Ge13Si (R3), neutral Ge vacancy (V_Ge) (site 2 of 5), Si-rich environment, 42 atoms per supercell by r2SCAN (remark: doubtful) => defect formation energy 2.94 eV
Mg-Sc-Zr compound Mg2Sc2Zr, film, in (001) orientation,, film thickness ~11 Å, plane indexed on the ordered lattice, Hg replacing the outermost Mg atoms by PBEsol => density of states within about 0.2 eV of the Fermi level 1.242 states/eV per atom
V6BC3 (C2/m) by PBEsol => volume 9.7 Å³ per atom
Cs2Ti2Te3Se (P1) by PBEsol+DMFT (remark: doubtful: the run may have ended in a false, metastable or unconverged electronic or spin state) => largest lasting moment of a d shell in the paramagnet 0.909 μB, largest instantaneous moment of a d shell 1.682 μB
Sc-Pt-Cu compound ScPtCu (I4mm) by HSE06 (remark: doubtful: it includes the strain energy of another functional's geometry) => energy of formation -0.85 eV per atom
molybdenum nickel silicide MoNi2Si2 (P4/mbm) by HSE06 => density of states within about 0.4 eV of the Fermi level 0.115 states/eV per atom
magnesium cobalt vanadium oxide MgCo2V2O8 (C2/m) by PBEsol0 => theoretical widest gap near the Fermi level 3.765 eV, theoretical gap between filled and empty levels 3.765 eV, largest spin moment on one atom 2.699 μB
RbSrCl2Br (P4/mbm), (100) slab, 11.4 Å slab by HSE06 => theoretical band gap 5.61 eV